Q: What does RPBE give for F diffusion along the bcc Mo Σ3[1-10](111) STGB (remark: the same calculation in r2SCAN missed its lab check)?
A: The Em of interstitial F along [1-10] is 0.67 eV and the Em of interstitial F along [11-2] is 0.68 eV.